According to HISS, an O vacancy holding one H in amorphous InGaZnO4 of low density (4.75 g/cm³) (remark: a learned potential made the glass; not checked against measurements; leaves out levels buried in the valence band; some of its traps are shallow in r2SCAN, and may ionise in a larger cell) has a standard deviation over sites of the filled Kohn-Sham defect level (charge -1) of 0.49 eV. At the r²SCAN+rVV10 level, the reaction O-InMe2* + NH3 → O-InMe(NH2)* + CH4 (co-reactant's ligand exchange; following O-H* + InMe3 → O-InMe2* + CH4; the grafted In is bonded to one O and one OH of the surface) on hydroxylated (101) surface of α-cristobalite SiO2, 4.9 OH nm⁻², all single silanols (cell cross-section 1.63 nm² parallel to the surface) shows a Bader charge of the reacting O atom at the transition state of -1.54 e, a Bader charge of the reacting In atom at the transition state of 1.65 e, a Bader charge of the reacting C atom at the transition state of -0.45 e and a Bader charge of the reacting N atom at the transition state of -1.16 e. According to rev-vdW-DF2, the reaction CH3CO* + O* → CH2CO* + OH* on Ru(0001) (remark: not checked against measurements) has a reaction energy (each species adsorbed separately) of 0.51 eV. At the HSE06-D3(BJ)//r²SCAN+rVV10 level, the etch step *HfF2 + *O + HF(g) + H2O(g) → *HfF2-F + *O-H + H2O(g) (HF splitting its H-F bond over HfF2 and O, with H2O as the proton's relay) on fluorinated monoclinic HfO2(001), with 7.6 bridging F per nm² (simulation cell with a 1.06 nm² cross-section parallel to the surface) (remark: not checked against measurements; no saddle was found; the barrier from the intact adsorbed state is unknown; the surface is metastable, as it has a lower form) shows an overall barrier (largest rise from any state to a later one, desorption included) of 0.64 eV.